Simulation summary

An O atom (bonded to 1 In and 2 Ga; to 2 In and 2 Ga without the defect; 3.24 Å from the defect) at an O vacancy holding one H (charge +1; as H on metal; the missing O was bonded to 2 In and 1 Ga; nearest metals In at 2.0 Å, In at 2.1 Å, Ga at 3.0 Å, In at 3.3 Å and Zn at 3.3 Å) in In-Ga-Zn oxide (amorphous, 1:2:1 metal atomic ratio) was studied in r2SCAN (remark: such values missed their lab check; a learned potential made the glass; the sign means little, as η is near 1), where its ¹⁷O C_Q equals 2.63 MHz and its electric field gradient asymmetry parameter equals 0.90.